According to GGA-PBE, ZrSi5C6 (P3m1) has a ΔEf of -0.14 eV per atom.
At the TPSS level, hexagonal PtSTe (No. 187) (remark: doubtful: it includes the strain energy of another functional's geometry) shows a ΔEf of 0.12 eV per atom.
According to GGA-PBE, Tl2PBr (P4/mmm) has a ΔEf of -0.05 eV per atom.
At the PBE+D3(BJ) level, tetragonal intermetallic LiZn (No. 131) (remark: doubtful: it includes the strain energy of another functional's geometry) shows a ΔEf of -0.20 eV per atom.
According to SevenNet-0 (machine-learned potential), tetragonal GeSb2Se2Te2 (No. 119) has a ΔEf of -0.09 eV per atom.
According to r2SCAN meta-GGA, HfTi2O6 (C222) (remark: doubtful: it includes the strain energy of another functional's geometry) has a ΔEf of -3.30 eV per atom.
At the PET-MAD-S 1.6 (machine-learned potential) level, trigonal MgCd5S3Se3 (No. 156) shows a ΔEf of -0.92 eV per atom.
According to DFT-LDA, orthorhombic InSbTeSe (No. 46) (remark: doubtful: it includes the strain energy of another functional's geometry) has a ΔEf of -0.07 eV per atom.
According to MACE-MPA-0 (machine-learned potential), tetragonal NaSnP (sodium tin phosphide) (No. 129) has a ΔEf of -0.06 eV per atom.
At the PBE+D3 level, trigonal ordered Cd0.5Zn0.5Se (No. 156) shows a ΔEf of -0.58 eV per atom.
According to DFT-LDA, Hf2CoNiSi2 (R3m) (remark: doubtful: it includes the strain energy of another functional's geometry) has a ΔEf of -0.77 eV per atom.
According to r2SCAN meta-GGA, In3N2Sb (Imm2) has a ΔEf of 0.06 eV per atom.
At the r2SCAN+D4 level, hexagonal GaBNP (No. 187) shows a ΔEf of -0.15 eV per atom.
According to GGA-PBE, trigonal NbSi7C8 (No. 156) has a ΔEf of -0.16 eV per atom.
At the MACE-MPA-0+D3(BJ) (machine-learned potential) level, CuAu-ordered AgInSe2 shows a ΔEf of -0.38 eV per atom. Experiment gives AgInSe2 (I-42d) a formation enthalpy of -241.8 kJ/mol.
According to PET-OMat-S (machine-learned potential), tetragonal ThCu2Si2 (thorium copper silicide) (No. 139) has a ΔEf of -0.57 eV per atom.
At the GGA-PBEsol level, orthorhombic MgZn2S3 (magnesium zinc sulfide) (No. 44) shows a ΔEf of -1.00 eV per atom.
At the GGA-PBEsol level, tetragonal GeSb2S4 (No. 119) shows a ΔEf of -0.20 eV per atom.
At the GGA-PBE level, orthorhombic HfIr3Rh3As4 (hafnium iridium rhodium arsenide) (No. 38) shows a ΔEf of -0.34 eV per atom.
According to GGA-PBEsol, Ti3Ta2 (P3m1) has a ΔEf of 0.13 eV per atom.
At the r2SCAN meta-GGA level, Ba2SrSn3O9 (Cmmm) (remark: doubtful: it includes the strain energy of another functional's geometry) shows a ΔEf of -2.45 eV per atom.
At the r2SCAN meta-GGA level, Sr2HfTiO6 (P4/m) (remark: doubtful: it includes the strain energy of another functional's geometry) shows a ΔEf of -3.60 eV per atom.
At the GGA-PBEsol level, orthorhombic Ta3Ge5 (tantalum germanide) (No. 47) shows a ΔEf of -0.02 eV per atom.
At the rVV10 level, rhombohedral Hf3TaN4 (hafnium tantalum nitride) (No. 166) (remark: doubtful: it includes the strain energy of another functional's geometry) shows a ΔEf of -1.54 eV per atom.